An In atom (with a share of the trapped electrons; neighbours O at 2.02, 2.20 and 2.24 Å; nearest metal In at 2.77 Å; 2.14 Å from the defect) at an O vacancy holding one H (charge -1; as H on metal; the missing O was bonded to 2 In and 1 Zn; nearest metals In at 2.1 Å, In at 2.1 Å, Zn at 2.2 Å, Zn at 2.7 Å and Zn at 3.6 Å) in amorphous InGaZnO4 with a low mass density of 4.75 g cm⁻³ was studied in HSE06 on r²SCAN geometries (remark: such values missed their lab check, which had only other elements; a learned potential made the glass; metals trap two of the electrons, and in HSE06 such forms are almost never as stable as charge +1), where its quadrupole coupling C_Q of ¹¹⁵In equals -444 MHz and its field-gradient asymmetry η equals 0.67.
Within LAK on r²SCAN geometries, an In atom (bonded to 7 O at 2.09 to 2.58 Å) in a-In–Ga–Zn–O with cation ratio In:Ga:Zn = 10:1:1 (undefected host, quenched structure no. 3) (remark: such values missed their lab check, which had only other elements; a learned potential made the glass) is found to have a quadrupole coupling C_Q of ¹¹⁵In of -207 MHz.
An In atom (bonded to 6 O at 2.12 to 2.45 Å) in a-In–Ga–Zn–O with cation ratio In:Ga:Zn = 3:1:1 (undefected host, quenched structure no. 2) was studied in HSE06 on r²SCAN geometries (remark: such values missed their lab check, which had only other elements; a learned potential made the glass; the sign means little, as η is near 1), where its quadrupole coupling C_Q of ¹¹⁵In equals -188 MHz.